Relaxed structures from a DFT study of HCl adsorbed on Ru(0001) precovered with 9.8 O per nm²

They can include metastable forms and reference structures, such as a clean host or a free molecule. Learned potentials proposed many of the starting structures, and made any amorphous part.

A slab (ClHO10Ru64), relaxed in rev-vdW-DF2 with the first 32 atoms held:
76
Lattice="10.8425 0 0 -5.4212 9.3898 0 0 0 22.5" pbc="T T F"
Ru 0 1.565 6
Ru 2.711 1.565 6
Ru 5.421 1.565 6
Ru 8.132 1.565 6
Ru -1.355 3.912 6
Ru 1.355 3.912 6
Ru 4.066 3.912 6
Ru 6.777 3.912 6
Ru -2.711 6.26 6
Ru 0 6.26 6
Ru 2.711 6.26 6
Ru 5.421 6.26 6
Ru -4.066 8.607 6
Ru -1.355 8.607 6
Ru 1.355 8.607 6
Ru 4.066 8.607 6
Ru 1.355 0.783 8.138
Ru 4.066 0.783 8.138
Ru 6.777 0.783 8.138
Ru 9.487 0.783 8.138
Ru 0 3.13 8.138
Ru 2.711 3.13 8.138
Ru 5.421 3.13 8.138
Ru 8.132 3.13 8.138
Ru -1.355 5.477 8.138
Ru 1.355 5.477 8.138
Ru 4.066 5.477 8.138
Ru 6.777 5.477 8.138
Ru -2.711 7.825 8.138
Ru 0 7.825 8.138
Ru 2.711 7.825 8.138
Ru 5.421 7.825 8.138
Ru 5.412 1.578 10.246
Ru -0.008 1.583 10.267
Ru 2.711 1.566 10.298
Ru 8.128 1.572 10.347
Ru -1.343 3.901 10.266
Ru 1.344 3.911 10.26
Ru 4.078 3.899 10.275
Ru 6.768 3.91 10.25
Ru -2.719 6.281 10.254
Ru 0.002 6.267 10.3
Ru 2.702 6.278 10.284
Ru 5.43 6.269 10.283
Ru -4.052 8.595 10.256
Ru -1.372 8.604 10.263
Ru 1.365 8.595 10.251
Ru 4.052 8.609 10.251
Ru 4.091 5.481 12.35
Ru 1.372 0.788 12.427
Ru 4.044 0.831 12.429
Ru 6.794 0.791 12.446
Ru 9.471 0.804 12.443
Ru 2.76 3.13 12.36
Ru 5.377 3.133 12.396
Ru -1.338 5.486 12.421
Ru 1.38 5.523 12.367
Ru 6.746 5.484 12.395
Ru 0.033 7.786 12.431
Ru 2.689 7.787 12.412
Ru 5.414 7.799 12.404
Ru 0 3.134 12.473
Ru 8.127 3.112 12.458
Ru -2.718 7.827 12.462
O 1.496 3.991 13.611
O -2.726 6.24 13.645
O -1.331 8.622 13.636
O 4.043 8.55 13.633
O 0.025 1.557 13.675
O 5.39 1.613 13.668
O -1.354 3.935 13.677
O 6.671 3.943 13.677
O -4.087 8.602 13.661
O 1.377 8.561 13.681
H 5.397 4.71 14.88
Cl 4.26 5.394 14.903

A slab (ClHO10Ru64), relaxed in rev-vdW-DF2 with the first 32 atoms held:
76
Lattice="10.8425 0 0 -5.4212 9.3898 0 0 0 22.5" pbc="T T F"
Ru 0 1.565 6
Ru 2.711 1.565 6
Ru 5.421 1.565 6
Ru 8.132 1.565 6
Ru -1.355 3.912 6
Ru 1.355 3.912 6
Ru 4.066 3.912 6
Ru 6.777 3.912 6
Ru -2.711 6.26 6
Ru 0 6.26 6
Ru 2.711 6.26 6
Ru 5.421 6.26 6
Ru -4.066 8.607 6
Ru -1.355 8.607 6
Ru 1.355 8.607 6
Ru 4.066 8.607 6
Ru 1.355 0.783 8.138
Ru 4.066 0.783 8.138
Ru 6.777 0.783 8.138
Ru 9.487 0.783 8.138
Ru 0 3.13 8.138
Ru 2.711 3.13 8.138
Ru 5.421 3.13 8.138
Ru 8.132 3.13 8.138
Ru -1.355 5.477 8.138
Ru 1.355 5.477 8.138
Ru 4.066 5.477 8.138
Ru 6.777 5.477 8.138
Ru -2.711 7.825 8.138
Ru 0 7.825 8.138
Ru 2.711 7.825 8.138
Ru 5.421 7.825 8.138
Ru -1.369 3.913 10.25
Ru 1.365 8.601 10.248
Ru 4.068 8.59 10.244
Ru 0.003 1.574 10.274
Ru 2.712 1.576 10.28
Ru 5.416 1.584 10.268
Ru 8.113 1.583 10.311
Ru 1.351 3.899 10.273
Ru 4.082 3.919 10.254
Ru 6.77 3.893 10.272
Ru -2.701 6.272 10.263
Ru -0.026 6.262 10.299
Ru 2.722 6.274 10.282
Ru 5.41 6.278 10.299
Ru -4.062 8.587 10.253
Ru -1.375 8.596 10.263
Ru 1.347 5.523 12.35
Ru 4.073 0.786 12.424
Ru 6.785 0.797 12.441
Ru 9.449 0.793 12.362
Ru 1.364 0.892 12.418
Ru 0.072 3.072 12.415
Ru 2.615 3.101 12.416
Ru 8.17 3.079 12.442
Ru -1.33 5.483 12.418
Ru 4.048 5.514 12.357
Ru 6.764 5.492 12.425
Ru 0.004 7.792 12.394
Ru 2.738 7.785 12.398
Ru 5.391 7.815 12.426
Ru 5.416 3.126 12.474
Ru -2.714 7.827 12.465
O -1.263 3.877 13.635
O 6.798 3.922 13.65
O 3.966 4.011 13.611
O -1.332 8.6 13.648
O -4.112 8.672 13.62
O 4.046 8.659 13.646
O 5.411 1.552 13.682
O -2.706 6.243 13.666
O 1.385 8.502 13.661
O 1.351 2.368 13.823
Cl 1.339 5.636 14.898
H 1.34 6.958 14.912

A slab (ClHO10Ru64), relaxed in rev-vdW-DF2 with the first 32 atoms held:
76
Lattice="10.8425 0 0 -5.4212 9.3898 0 0 0 22.5" pbc="T T F"
Ru 0 1.565 6
Ru 2.711 1.565 6
Ru 5.421 1.565 6
Ru 8.132 1.565 6
Ru -1.355 3.912 6
Ru 1.355 3.912 6
Ru 4.066 3.912 6
Ru 6.777 3.912 6
Ru -2.711 6.26 6
Ru 0 6.26 6
Ru 2.711 6.26 6
Ru 5.421 6.26 6
Ru -4.066 8.607 6
Ru -1.355 8.607 6
Ru 1.355 8.607 6
Ru 4.066 8.607 6
Ru 1.355 0.783 8.138
Ru 4.066 0.783 8.138
Ru 6.777 0.783 8.138
Ru 9.487 0.783 8.138
Ru 0 3.13 8.138
Ru 2.711 3.13 8.138
Ru 5.421 3.13 8.138
Ru 8.132 3.13 8.138
Ru -1.355 5.477 8.138
Ru 1.355 5.477 8.138
Ru 4.066 5.477 8.138
Ru 6.777 5.477 8.138
Ru -2.711 7.825 8.138
Ru 0 7.825 8.138
Ru 2.711 7.825 8.138
Ru 5.421 7.825 8.138
Ru -1.364 3.91 10.242
Ru -1.362 8.592 10.247
Ru 1.355 8.6 10.247
Ru 0.002 1.582 10.265
Ru 2.714 1.568 10.289
Ru 5.418 1.575 10.269
Ru 8.117 1.591 10.31
Ru 1.349 3.899 10.274
Ru 4.083 3.918 10.264
Ru 6.776 3.894 10.273
Ru -2.712 6.269 10.305
Ru -0.016 6.263 10.281
Ru 2.728 6.266 10.296
Ru 5.399 6.283 10.252
Ru -4.074 8.586 10.253
Ru 4.082 8.596 10.255
Ru 1.365 5.52 12.347
Ru 4.08 0.777 12.435
Ru 6.791 0.793 12.45
Ru 9.454 0.8 12.355
Ru 1.36 0.891 12.415
Ru 0.068 3.072 12.418
Ru 2.612 3.094 12.414
Ru 8.175 3.106 12.427
Ru -1.348 5.509 12.363
Ru 4.04 5.496 12.412
Ru 6.779 5.504 12.425
Ru -2.685 7.804 12.413
Ru -0.022 7.761 12.404
Ru 2.708 7.81 12.383
Ru 5.426 3.099 12.485
Ru 5.416 7.824 12.47
O 3.948 3.918 13.623
O -1.277 3.978 13.611
O -4.027 8.671 13.612
O 4.019 8.697 13.633
O 5.422 1.53 13.699
O 6.855 3.927 13.652
O 5.405 6.243 13.686
O -1.356 8.544 13.663
O 1.359 8.492 13.664
O 1.346 2.363 13.824
Cl 1.346 5.623 14.898
H 1.362 6.944 14.914

A slab (ClHO10Ru64), relaxed in rev-vdW-DF2 with the first 32 atoms held:
76
Lattice="10.8425 0 0 -5.4212 9.3898 0 0 0 22.5" pbc="T T F"
Ru 0 1.565 6
Ru 2.711 1.565 6
Ru 5.421 1.565 6
Ru 8.132 1.565 6
Ru -1.355 3.912 6
Ru 1.355 3.912 6
Ru 4.066 3.912 6
Ru 6.777 3.912 6
Ru -2.711 6.26 6
Ru 0 6.26 6
Ru 2.711 6.26 6
Ru 5.421 6.26 6
Ru -4.066 8.607 6
Ru -1.355 8.607 6
Ru 1.355 8.607 6
Ru 4.066 8.607 6
Ru 1.355 0.783 8.138
Ru 4.066 0.783 8.138
Ru 6.777 0.783 8.138
Ru 9.487 0.783 8.138
Ru 0 3.13 8.138
Ru 2.711 3.13 8.138
Ru 5.421 3.13 8.138
Ru 8.132 3.13 8.138
Ru -1.355 5.477 8.138
Ru 1.355 5.477 8.138
Ru 4.066 5.477 8.138
Ru 6.777 5.477 8.138
Ru -2.711 7.825 8.138
Ru 0 7.825 8.138
Ru 2.711 7.825 8.138
Ru 5.421 7.825 8.138
Ru 2.733 1.571 10.248
Ru -0.003 1.562 10.28
Ru 5.419 1.551 10.258
Ru 8.121 1.573 10.256
Ru -1.378 3.918 10.313
Ru 1.363 3.923 10.271
Ru 4.049 3.92 10.346
Ru 6.789 3.921 10.273
Ru -2.728 6.25 10.263
Ru 0.013 6.248 10.257
Ru 2.709 6.241 10.263
Ru 5.426 6.232 10.254
Ru -4.073 8.612 10.259
Ru -1.361 8.634 10.282
Ru 1.351 8.633 10.273
Ru 4.066 8.618 10.269
Ru 2.683 7.832 12.341
Ru -0.004 7.879 12.347
Ru 1.288 0.71 12.411
Ru 4.068 0.727 12.415
Ru 6.774 0.711 12.434
Ru 9.574 0.738 12.41
Ru 2.702 3.128 12.435
Ru 5.411 3.139 12.45
Ru 8.184 3.128 12.449
Ru -0.03 3.154 12.385
Ru -1.37 5.486 12.414
Ru 4.063 5.487 12.436
Ru -2.694 7.848 12.35
Ru 5.418 7.924 12.417
Ru 1.376 5.473 12.469
Ru 6.781 5.468 12.475
O 2.681 1.499 13.618
O 8.2 1.486 13.621
O 5.402 6.325 13.629
O -2.681 6.364 13.64
O -0.02 6.361 13.608
O 5.405 1.513 13.657
O 1.293 3.853 13.662
O 6.8 3.879 13.686
O 2.733 6.364 13.657
O 0.006 0.002 13.826
H -0.241 1.166 15.389
Cl -0.46 2.337 15.922

A slab (ClHO10Ru64), relaxed in rev-vdW-DF2 with the first 32 atoms held:
76
Lattice="10.8425 0 0 -5.4212 9.3898 0 0 0 22.5" pbc="T T F"
Ru 0 1.565 6
Ru 2.711 1.565 6
Ru 5.421 1.565 6
Ru 8.132 1.565 6
Ru -1.355 3.912 6
Ru 1.355 3.912 6
Ru 4.066 3.912 6
Ru 6.777 3.912 6
Ru -2.711 6.26 6
Ru 0 6.26 6
Ru 2.711 6.26 6
Ru 5.421 6.26 6
Ru -4.066 8.607 6
Ru -1.355 8.607 6
Ru 1.355 8.607 6
Ru 4.066 8.607 6
Ru 1.355 0.783 8.138
Ru 4.066 0.783 8.138
Ru 6.777 0.783 8.138
Ru 9.487 0.783 8.138
Ru 0 3.13 8.138
Ru 2.711 3.13 8.138
Ru 5.421 3.13 8.138
Ru 8.132 3.13 8.138
Ru -1.355 5.477 8.138
Ru 1.355 5.477 8.138
Ru 4.066 5.477 8.138
Ru 6.777 5.477 8.138
Ru -2.711 7.825 8.138
Ru 0 7.825 8.138
Ru 2.711 7.825 8.138
Ru 5.421 7.825 8.138
Ru 0.021 1.572 10.244
Ru 2.71 1.551 10.255
Ru 5.41 1.573 10.255
Ru 8.126 1.557 10.275
Ru -1.344 3.925 10.263
Ru 1.336 3.921 10.346
Ru 4.075 3.919 10.271
Ru 6.749 3.917 10.303
Ru -0.003 6.241 10.264
Ru 2.715 6.233 10.251
Ru -2.695 6.251 10.258
Ru 5.402 6.255 10.271
Ru -4.075 8.628 10.289
Ru -1.359 8.634 10.276
Ru 1.356 8.619 10.272
Ru 4.063 8.608 10.264
Ru -0.027 7.829 12.343
Ru 1.365 0.733 12.402
Ru 4.07 0.712 12.44
Ru 6.867 0.74 12.42
Ru 9.417 0.713 12.408
Ru -0.017 3.136 12.436
Ru 2.698 3.135 12.448
Ru 5.476 3.124 12.448
Ru 8.111 3.159 12.355
Ru 1.354 5.489 12.437
Ru 6.77 5.476 12.402
Ru -2.713 7.881 12.353
Ru 2.71 7.927 12.424
Ru 5.442 7.86 12.386
Ru -1.336 5.464 12.477
Ru 4.061 5.461 12.467
O -0.025 1.511 13.62
O 5.497 1.494 13.634
O 2.693 6.325 13.632
O 5.453 6.323 13.617
O -2.731 6.361 13.607
O 2.695 1.51 13.659
O -1.443 3.835 13.681
O 4.088 3.876 13.681
O 0.024 6.363 13.661
O 8.142 0.006 13.818
H 0.099 0.495 15.367
Cl 5.677 8.646 15.735
